{"compound": "trigonal MgYAl₄", "space_group": "P3̄m1, trigonal", "system": "gold on the magnesium site, 1 in 6", "method": "AM05", "density of states within about 0.4 eV of the Fermi level [states/eV per atom]": 0.448}
{"compound": "tetragonal Cu₄O₃", "space_group": "I4₁/amd, tetragonal", "system": "germanium on the oxygen site (site 2 of 2), 16.7% Ge", "method": "PBEsol+D3(BJ)", "density of states within about 0.4 eV of the Fermi level [states/eV per atom]": 0.389, "net spin moment of the cell [μB]": 0.002, "largest spin moment on one atom [μB]": 0.005}